First-principles data

1. tetragonal magnesium nickel cobalt oxide (Mg6NiCoO8) (space group No. 123): r2SCAN+U m_n* parallel to the (001) plane 29 m_e
2. monoclinic cesium potassium thallium fluoride (CsK2Tl3F6) (space group No. 12): DFT (r2SCAN) average electron effective mass 0.84 m_e
3. rhombohedral lithium scandium hafnium sulfide (Li3Sc3HfS8) (space group No. 166): r2SCAN + spin-orbit coupling spin-orbit splitting energy Δ_0 of the valence band 0.13 eV, spin splitting ΔE_VB 0.00 meV, valence-band spin-splitting coefficient α 0.00 eV Å, spin splitting of the conduction band 0.00 meV, k-linear conduction-band spin-splitting coefficient 0.00 eV Å
4. orthorhombic Ba3Zn9Al2 intermetallic (space group No. 71): DFT (r2SCAN) imaginary part of the dielectric constant due to interband transitions at 3 eV 12, imaginary part of the dielectric constant due to interband transitions at 5 eV 3.6
5. CoRhPt (space group I4mm): DFT (r2SCAN) 3d-projected local density of states at the Fermi level per eV per cobalt atom 0.65, 4d-projected local density of states at the Fermi level per eV per rhodium atom 0.65, 5d-projected local density of states at the Fermi level per eV per platinum atom 0.39
6. orthorhombic thorium phosphide (ThP7) (space group No. 19): DFT (r2SCAN) (remark: metallic, and in good metals electrons carry most of the heat) Pugh's ratio B/G 1.81, longitudinal speed of sound 5.51 km s⁻¹, transverse acoustic velocity 3.11 km s⁻¹, mean sound speed 3.46 km s⁻¹, T_Debye 385 K, minimum lattice thermal conductivity κ_min 0.91 W/m·K
7. orthorhombic niobium vanadium silicide (NbV2Si) (space group No. 63): DFT (r2SCAN) real part of the dielectric function at 633 nm 4.0, ε_2 at 633 nm 25
8. rhombohedral ScHf2Zr4 intermetallic (space group No. 166): DFT (r2SCAN) free-carrier plasma frequency 3.10 eV, RMS Fermi velocity 3.11 ×10⁵ m/s, resistivity–mean free path product (ρλ) 17.9 ×10⁻¹⁶ Ω m², minimum plasma energy ħω_p 2.26 eV, ħω_p (max) 3.44 eV, electrical resistivity times electron mean free path (ρ·λ) for transport along the best axis 15.2 ×10⁻¹⁶ Ω m²
9. triclinic bismuth manganese niobium oxide (BiMnNbO5) (space group No. 2): r2SCAN+U unsigned quadrupole coupling constant (QCC) of Mn 16.1 MHz, max. NQR freq. (Mn) 4.82 MHz, electric field gradient V_zz at Nb 3.82 ×10²¹ V/m², asymmetry parameter of the electric field gradient at Nb 0.49, unsigned quadrupole coupling constant (QCC) of Nb 29.6 MHz, max. NQR freq. (Nb) 4.83 MHz
10. monoclinic potassium cerium tin selenide (K3CeSn2Se6) (space group No. 12): r2SCAN+rVV10 hyperbolic window width 0.14 eV, ⟨ε_2^inter⟩ (800–2500 nm) 4.9
11. hexagonal Ni3Cu intermetallic (space group No. 187): DFT (r2SCAN) magnetic moment per atom 0.50 Bohr magnetons per atom
12. BiAsSe3 (space group P21/m): r2SCAN+rVV10 electron density-of-states effective mass 0.45 m_e, effective DOS N_c (T = 300 K) 7.5e+18 cm^-3, energy separation between the two lowest conduction bands 0.13 eV, m_h* 0.66 m_e, density of states effective mass of holes 1.3 m_e, N_v at room temperature 3.6e+19 cm^-3